Calculated properties

ordered ZnTe0.25S0.75 (Pmn2_1) by r²SCAN+rVV10 → shear elastic modulus 32 GPa, E-modulus 83 GPa
Pr2MgSb4 (P-4m2) by r²SCAN+rVV10 → shear elastic modulus 32 GPa, E-modulus 81 GPa
Sr12Co10O27 (P1) by DFT (r2SCAN) → shear elastic modulus 50 GPa, E-modulus 128 GPa
L21 Co2NbSn by DFT (r2SCAN) → shear elastic modulus 85 GPa, E-modulus 222 GPa